Compound, Space group, System, Functional, Result
CrSn2, P6422, "(0001) surface, 5.0 Å film", LDA, DOS within ~0.2 eV of EF 0.797 states/eV per atom; spin polarisation of the electronic states near the Fermi level -3.71 %; largest on-site spin moment 3.402 μ_B
HfTa2Si6(001) surface, "C222, #21", 6.6 Å thick layer, GGA-PBEsol, DOS within ~0.2 eV of EF 0.903 states/eV per atom